Calculated properties

Compound & Space group & Case & Method & Result \\
\hline
tetragonal Sn$_3$ZnIr$_4$Y$_2$ & P$\bar{4}$m2, #115 & recoil-free γ-ray resonance absorption by iridium-193 & DFT-r2SCAN & site-averaged isomer shift δ$_{IS}$ (rel. to Ir metal) -0.15 mm/s \\
orthorhombic Fe$_6$Ba$_2$O$_{11}$ & Pnnm, #58 & - & r2SCAN+U & barium 5p occupation number per atom 5.9; normalized first moment of the occupied Ba 5p projected density of states about the VBM -11.40 eV; iron 3d occupation number per atom 5.7; normalized first moment of the occupied Fe 3d projected density of states about the VBM -5.45 eV; oxygen 2p occupation number per atom 5.2; normalized first moment of the occupied O 2p projected density of states about the VBM -2.86 eV \\